* L12 TiPd3 in Pm-3m: r²SCAN (remark: doubtful) near-Fermi-level density of states (DOS, window half-width ≈ 0.2 eV) 0.327 states/eV per atom
* hafnium titanium carbide HfTi2C3 in P-3m1: PET-OMat-S (machine-learned potential) bulk modulus B 243 GPa
* lutetium nickel borocarbide (LuNi2B2C) in I4/mmm: GGA-PBE V/N 10.6 Å³/atom
* ordered Mg0.5Zn0.5Se in P-4m2: PET-MAD-S 1.6 (machine-learned potential) VRH shear modulus G 22.64 GPa, Hill-averaged Young's modulus 59.56 GPa, C11 90.85 GPa, C12 25.11 GPa, C13 44.45 GPa, C33 74.39 GPa
* intermetallic CuTaW2 in P4mm: r²SCAN (remark: without LO-TO splitting) highest Γ-point phonon frequency 209 1/cm
* iridium antimonide Ir2Sb in Fm-3m: r²SCAN E_form 0.11 eV/atom
* Ag2Cd in R-3m: GGA-PBEsol V/N 17.6 Å³/atom
* MgBe7 in P-6m2: GGA-PBEsol (remark: doubtful) near-Fermi-level density of states (DOS, window half-width ≈ 0.4 eV) 0.098 states/eV per atom